Crystal, Symmetry, Functional, Result
NbP₄O₁₂, "C2/c, #15", DFT (r2SCAN), mean Nb Bader volume 10.5 Å^3; mean P Bader volume 2.9 Å^3; mean O Bader volume 16.3 Å^3
La₃Ir₈In, "R3m, #160", DFT (r2SCAN), N(E_F) including spin-orbit coupling 0.95 per eV per atom
C₇H₁₁N₃O₅, "P2₁, #4", r2SCAN+rVV10 shifted to the HSE06 gap, index of refraction at 8° to the a-axis for a wavelength of 589 nm 1.60; refractive index along the b axis at 589 nm 1.63; refractive index at 589 nm approximately along c* 1.69
YNiGa₂, "Cmmm, #65", DFT (r2SCAN), real part ε_1 of the complex permittivity for 633 nm light -4.9; Im(ε) at 633 nm 13
Sr₂Zn₃Ga, "Fmmm, #69", DFT (r2SCAN), worst-axis ρ_0λ 26.1 ×10⁻¹⁶ Ω m²
Sc₆As₃PS₂, "C2/m, #12", DFT (r2SCAN), imaginary dielectric function ε_2 (interband only) at 3 eV 9.9; imaginary dielectric function ε_2 (interband only) at 5 eV 8.3
SrAt₂·2H₂O, "C2/c, #15", DFT (r2SCAN), electron effective mass m_e* at 3° from c 0.22 m₀; electron mass parallel to the b-axis 0.23 m₀; electron eff. mass (3° off the (100) normal) 0.24 m₀
Ra2CrN3, P-1, DFT (r2SCAN), energy separation ΔE to the next valence band 1.16 eV